hybrid DFT (HSE06) gives PtAuCuIn (I-4m2, tetragonal) a density of states within about 0.2 eV of the Fermi level of 0.235 states/eV per atom and a mean Fermi velocity of 11.64 10⁵ m/s. DFT (PBEsol) gives a film with its surfaces parallel to the (10-10) planes of Y3NiIn5 (about 13 Å thick (on the ordered crystal's own axes), with Tl for the outermost In) a mean distance to the nearest neighbour of 2.826 Å, a height between the outermost atoms of 11.37 Å and a distance from a replaced site to the nearest atom of the rest of the film of 3.034 Å.